DFT results

NiCoS2 [R-3m] by AM05 → net magnetic moment μ 0.16 μB/atom
Ta4CoP [I422] by PET-OMat-S (machine-learned potential) → Hill shear modulus 108.0 GPa, aggregate Young's modulus Y (VRH) 277.5 GPa, C11 361.9 GPa, C12 152.4 GPa, C13 152.0 GPa, C33 306.9 GPa